Calculated properties

Q: What does DFT-PBEsol give for the (100) surface of Rb2RuCl4Br2 (space group I4/mmm) (10.7 Å slab)?
A: The work function Φ is 5.8 eV.

Q: What does DFT-PBEsol give for a (0001) film of Sc4Ir2Si (film thickness ~15 Å, plane indexed on the ordered lattice)?
A: The work function Φ is 2.7 eV.

Task: estimate the r2SCAN+SOC result for the (001) surface of MgY6Ru5 (space group Immm) (7.2 Å film).
Answer: work function Φ 3.7 eV

Q: What does MVS give for the (111) surface of Co (cobalt) (space group Fm-3m) (6.0 Å slab)?
A: The work function Φ is 5.0 eV.
In the lab, Co (fcc, Fm-3m) shows a work function of 5 eV.